Simulation summary

Task: estimate the r2SCAN+rVV10 result for the reaction S-S + H2O → S-OH + H-S of one molecule with one S-S bond in vitreous GeS$_{2}$ (one 2.06 Å target bond screened for a low TS, attacked S coordinated by 1 S and 1 Ge, leaving S coordinated by 1 S and 1 Ge at 106° to the bond) (remark: not checked against measurements; a learned potential made the glass).
Answer: energy of the molecule beside the bond before it reacts (relative to the free gas and the empty glass) -0.31 eV

Q: What does r2SCAN on r2SCAN+rVV10 geometries give for the reaction Ti-O + H2 → Ti-H + H-O of one molecule with one Ti-O bond in amorphous SrTiO3 (at one 1.79 Å bond picked for a low transition state, with the attacked Ti bonded to 5 O, and the leaving O to 1 Ti and 3 Sr at angles of 108°, 119° and 131° to the bond) (remark: not checked against measurements; a learned potential made the glass; other bonds change too; the search is unsure in glasses with a metal)?
A: The energy of the molecule beside the bond before it reacts (relative to the free gas and the empty glass) is 0.46 eV.

Q: What does r2SCAN+rVV10 give for the reaction B-O + H2S → B-SH + H-O of one molecule with one B-O bond in borophosphosilicate glass with three B and two P to 14 Si (modelled as Si28B6P4O75) (at one 1.36 Å bond picked as typical, with the attacked B bonded to 3 O, and the leaving O to 1 B and 1 Si at an angle of 137° to the bond) (remark: not checked against measurements; the glass is a bond-switching model)?
A: The energy of the molecule beside the bond before it reacts (relative to the free gas and the empty glass) is 0.05 eV.

Q: What does PBE0-D3(BJ) on r2SCAN+rVV10 geometries give for the reaction Si-Si + H2S → Si-SH + H-Si of one molecule with one Si-Si bond in hydrogenated amorphous silicon carbide (SiC:H) with 42% H (modelled as Si40C44H60) (at one 2.4 Å bond picked for a low transition state, with the attacked Si bonded to 3 C and 1 Si, and the leaving Si to 3 C and 1 Si at angles of 96°, 101° and 118° to the bond) (remark: not checked against measurements; the glass is a bond-switching model)?
A: The energy of the molecule beside the bond before it reacts (relative to the free gas and the empty glass) is -0.37 eV.